## VSiO3 (R-3, No. 148)
r²SCAN+U results
volume: 9 Å³ per atom

## MnNiAs (P-62m, No. 189)
r²SCAN results
bulk modulus: 118 GPa